First-principles data

With WC, we obtain for Ruddlesden-Popper strontium orthotitanate (under uniaxial strain of +4.5% in the [110] direction) (remark: doubtful) a hole effective mass (harmonic mean over directions) of 1.585 m₀.

Calculations on Ga2TeSe4 (I4/m) (+2% uniaxial strain along [001], other dimensions held) with DFT (r2SCAN) yield a hole effective mass (harmonic mean over directions) of 1.171 m₀, a ΔE vs. the undeformed cell of 2.543 meV/atom and a uniaxial stress (+ tensile, − compressive) of 1.626 GPa.

With DFT (r2SCAN), we obtain for Cs2BaCdAs2 (C2) (remark: doubtful) a hole effective mass (harmonic mean over directions) of 2.637 m₀.

With r2SCAN+D3(BJ), we obtain for C$_{14}$H$_{12}$Br$_{4}$ (P$\bar{1}$, #2) (1 GPa) a hole effective mass (harmonic mean over directions) of 1.453 m₀.

Calculations on C$_{2}$H$_{6}$S$_{2}$ (P2$_{1}$2$_{1}$2$_{1}$, #19) with PBEsol+D3 yield a hole effective mass (harmonic mean over directions) of 3.836 m₀.

With r2SCAN+D3(BJ), we obtain for zinc tin nitride (P2$_{1}$/c, #14) a hole effective mass (harmonic mean over directions) of 0.221 m₀ and a structural energy difference relative to the R3m form of -44.51 meV/atom.

Calculations on Ag3C6CsK2 (C2/m, no. 12) (with the lattice vectors of RbK2Ag3C6) with DFT-PBEsol yield a hole effective mass (harmonic mean over directions) of 0.921 m₀.

With hybrid DFT (HSE06), we obtain for indium hafnium oxide (In$_{2}$Hf$_{2}$O$_{7}$) (C2/m, #12) (constrained to the Ga$_{2}$Hf$_{2}$O$_{7}$ lattice) (remark: doubtful) a hole effective mass (harmonic mean over directions) of 1.807 m₀.